Calculated properties

## gas-phase reaction SbH2(NHMe) → SbH2 + NHMe
a collision-limit estimate on CCSD(T)//PBE0-D3(BJ) results
remark: not checked against measurements
common logarithm of an upper bound on the high-pressure-limit rate constant in s⁻¹ at 200 °C: -7.0
common logarithm of an upper bound on the high-pressure-limit rate constant in s⁻¹ at 300 °C: -2.6
common logarithm of an upper bound on the high-pressure-limit rate constant in s⁻¹ at 400 °C: 0.5

## gas-phase reaction CoCp2 → CoCp + Cp
a collision-limit estimate on PBE0-D3(BJ) results
remark: not checked against measurements; a ground state's spin is unsure
common logarithm of an upper bound on the high-pressure-limit rate constant in s⁻¹ at 200 °C: -18.0
common logarithm of an upper bound on the high-pressure-limit rate constant in s⁻¹ at 300 °C: -11.4
common logarithm of an upper bound on the high-pressure-limit rate constant in s⁻¹ at 400 °C: -6.7

## gas-phase reaction Bi(NCO)3 → Bi(NCO)2 + NCO
a collision-limit estimate on CCSD(T)//PBE0-D3(BJ) results
remark: not checked against measurements
common logarithm of an upper bound on the high-pressure-limit rate constant in s⁻¹ at 200 °C: -13.6
common logarithm of an upper bound on the high-pressure-limit rate constant in s⁻¹ at 300 °C: -7.9
common logarithm of an upper bound on the high-pressure-limit rate constant in s⁻¹ at 400 °C: -3.9

## gas-phase reaction ReCl2 → ReCl + Cl
a collision-limit estimate on PBE0-D3(BJ) results
remark: not checked against measurements; a ground state's spin is unsure
common logarithm of an upper bound on the high-pressure-limit rate constant in s⁻¹ at 200 °C: -35.9
common logarithm of an upper bound on the high-pressure-limit rate constant in s⁻¹ at 300 °C: -26.7
common logarithm of an upper bound on the high-pressure-limit rate constant in s⁻¹ at 400 °C: -20.2

## gas-phase reaction Ti(NH2)2(NMe2)2 → Ti(NH2)(NMe2)2 + NH2
a collision-limit estimate on CCSD(T)//PBE0-D3(BJ) results
remark: not checked against measurements
common logarithm of an upper bound on the high-pressure-limit rate constant in s⁻¹ at 200 °C: -23.3
common logarithm of an upper bound on the high-pressure-limit rate constant in s⁻¹ at 300 °C: -16.1
common logarithm of an upper bound on the high-pressure-limit rate constant in s⁻¹ at 400 °C: -11.0

## the gas-phase reaction LaCp2H → LaCp2 + H
a collision-limit estimate on r2SCAN-D4//PBE0-D3(BJ) results
remark: not checked against measurements
common logarithm of an upper bound on the high-pressure-limit rate constant in s⁻¹ at 200 °C: -15.0
common logarithm of an upper bound on the high-pressure-limit rate constant in s⁻¹ at 300 °C: -9.6
common logarithm of an upper bound on the high-pressure-limit rate constant in s⁻¹ at 400 °C: -5.9

## gas-phase reaction GeCp2 → GeCp + Cp
a collision-limit estimate on PBE0-D3(BJ) results
remark: not checked against measurements
common logarithm of an upper bound on the high-pressure-limit rate constant in s⁻¹ at 200 °C: -10.3
common logarithm of an upper bound on the high-pressure-limit rate constant in s⁻¹ at 300 °C: -5.1
common logarithm of an upper bound on the high-pressure-limit rate constant in s⁻¹ at 400 °C: -1.4

## gas-phase reaction Sn(vinyl)Cl3 → SnCl3 + vinyl
a collision-limit estimate on PBE0-D3(BJ) results
remark: not checked against measurements
common logarithm of an upper bound on the high-pressure-limit rate constant in s⁻¹ at 200 °C: -13.6
common logarithm of an upper bound on the high-pressure-limit rate constant in s⁻¹ at 300 °C: -7.9
common logarithm of an upper bound on the high-pressure-limit rate constant in s⁻¹ at 400 °C: -3.9